Na₃LiTh₂S₆ (sodium lithium thorium sulfide) in #12 by r²SCAN -> mean Bader basin volume (Na) 9.6 Å³, mean Bader basin volume (Li) 4.4 Å³, mean Bader basin volume (Th) 20.6 Å³, mean Bader basin volume (S) 35.2 Å³
V-W-Mo compound V₂W₂Mo₅ in #2 by r²SCAN -> mean Bader basin volume (V) 11.3 Å³, mean Bader basin volume (W) 16.9 Å³, mean Bader basin volume (Mo) 16.0 Å³